ordered Mo₀.₃₇₅W₀.₆₂₅ [C2, No. 5]; WC; N(E) within ~0.2 eV of EF: 0.529 states/eV per atom
Ca₂Cu₂AsBi [Amm2, No. 38]; DFT-PBEsol; computed energy gap: 0.00 eV
AlAgCa₂Te₄ [I-42m, No. 121]; DFT-r2SCAN; enthalpy of formation: -0.99 eV atom⁻¹
Ti₂Zr₃NbN₆ [P-3m1, No. 164]; N12; N(E) within ~0.4 eV of EF: 0.393 states/eV per atom
ZrTa₃C₄ [P-6m2, No. 187]; WC; N(E) within ~0.2 eV of EF: 0.436 states/eV per atom
BeMgGe₂P₄ [I-4, No. 82], in the MgBeSn₂P₄ lattice; rSCAN; computed direct band gap: 1.322 eV
MoW2B6 [R-3m]; PET-MAD-S 1.6 (machine-learned potential) (remark: doubtful: the cell and its end members may not have kept one structure); mixing energy relative to MoB₂ and WB₂ in the P6/mmm structure: -0.212 meV per atom
GaZnAgSr [R3m, No. 160]; DFT-PBEsol; elastic tensor component C13: 20.41 GPa; elastic tensor component C33: 69.95 GPa; elastic tensor component C44: 13.48 GPa; ν_VRH: 0.297; longitudinal wave velocity of the polycrystalline aggregate: 3.585 km s⁻¹; polycrystalline transverse sound velocity: 1.926 km s⁻¹
tetragonal scheelite VBiO₄, +1.5% (110) biaxial strain; DFT-r2SCAN; wavenumber of the lowest-lying optical phonon at the Brillouin zone centre (negative if imaginary): 31.97 cm-1; average high-frequency dielectric constant: 6.295; n_avg (long-wavelength limit, mean over directions): 2.509 [expt.: unstrained VBiO4 (phase not stated): refractive index = 2.45 (single crystal, at 670 nm, mean refractive index)]
Pd₆Ge₂S [P-62m, No. 189]; MACE-MPA-0 (machine-learned potential) (remark: doubtful: it relaxed to a cell whose proportions differ from the given one's by over 8%); elastic tensor component C44: 41.41 GPa; ν_VRH: 0.423; longitudinal wave velocity of the polycrystalline aggregate: 4.066 km s⁻¹; polycrystalline transverse sound velocity: 1.484 km s⁻¹; θD from elastic constants: 201.7 K
Al₂ZnZr [P4/mmm, No. 123], in the ZrAuAl₂ lattice; SCAN (remark: doubtful); mean magnitude of the group velocity on the Fermi surface: 8.198 10⁵ m/s
OsThH₆ [R-3m, No. 166], +1% (10-10) biaxial strain; DFT-PBEsol; wavenumber of the lowest-lying optical phonon at the Brillouin zone centre (negative if imaginary): 66.71 cm-1; average high-frequency dielectric constant: 9.682; n_avg (long-wavelength limit, mean over directions): 3.112
ordered In₀.₇₅Al₀.₂₅P [Pmm2, No. 25]; PET-OMAD-S (machine-learned potential); volume per atom: 24.0 Å^3/atom
AgInTe2 [R3m]; DFT-PBEsol; enthalpy of formation: -0.17 eV atom⁻¹ [expt.: AgInTe2 (I-42d): formation enthalpy = -123 kJ/mol, or -0.3187 eV/atom]
AlZrZn2 [P4/mmm]; SOGGA (remark: without LO-TO splitting); top zone-centre optical mode: 261 cm-1
GaZr₂Sb₃ [P-4m2, No. 115]; HISS+SOC; volume per atom: 22.1 Å^3/atom
Pb2ZnSe3 [Cc]; MVS; direction-averaged hole mass mh (harmonic mean): 0.582 m₀
MoW2N3 [R32]; PBEsol+DMFT; largest screened d-shell local moment in the paramagnetic phase: 0.110 μB; largest instantaneous d-shell moment m_inst: 1.700 μB; quasiparticle mass renormalisation: 1.051
Ga₃AlRb₄Si₂Ge₂ [Imm2, No. 44]; DFT-HSE06; enthalpy of formation: -0.12 eV atom⁻¹
Cu₂GeS₃ [Cmc2₁, No. 36]; DFT-PBEsol; GH: 36.45 GPa; Young's modulus E in the Hill approximation: 95.77 GPa; ν_VRH: 0.314; longitudinal wave velocity of the polycrystalline aggregate: 5.419 km s⁻¹; polycrystalline transverse sound velocity: 2.824 km s⁻¹ [expt.: Cu2GeS3 (high-temperature cubic, F-43m): longitudinal speed of sound = 5.66 km/s (polycrystal, ultrasonic)]
NbMo3 [Immm], at 8 GPa; PET-OMAD-S (machine-learned potential); wavenumber of the lowest-lying optical phonon at the Brillouin zone centre (negative if imaginary): 182.8 cm-1
PdFe₄V [F-43m, No. 216]; PBEsol+DMFT; computed energy gap: 0.00 eV
CaSiAs₂ [I-42d, No. 122]; PET-OMat-S (machine-learned potential); wavenumber of the lowest-lying optical phonon at the Brillouin zone centre (negative if imaginary): 60.71 cm-1
ZnCd₃STe₃ [R3m, No. 160], -1.5% (11-20) biaxial strain; DFT-HSE06 (remark: without LO-TO splitting); top zone-centre optical mode: 276 cm-1
Mg2La3In [Cmmm]; DFT-r2SCAN; volume per atom: 31.4 Å^3/atom
AlRuW₂ [Cmmm, No. 65]; DFT-r2SCAN; volume per atom: 14.9 Å^3/atom
Ni₂Cu₂Ti [I4/mmm, No. 139]; r2SCAN+rVV10; computed energy gap: 0.00 eV
Ag₃Pt [Pm-3m, No. 221]; SCAN; computed energy gap: 0.00 eV
TlNaI₂ [R3m, No. 160]; DFT-PBEsol; CBM effective mass: 0.28 m₀
K2BaSnI6 [R3], +1.6% uniaxial strain along [11-20]; DFT-r2SCAN (remark: without LO-TO splitting); top zone-centre optical mode: 106 cm-1
Ti2Co3Cu [R-3m]; AM05; net magnetization: 0.17 μB per atom
chalcopyrite CdSiP₂; r2SCAN+D4; average high-frequency dielectric constant: 9.608; n_avg (long-wavelength limit, mean over directions): 3.100 [expt.: refractive index = 3.379 (at 632.8 nm, along c, 300 K)]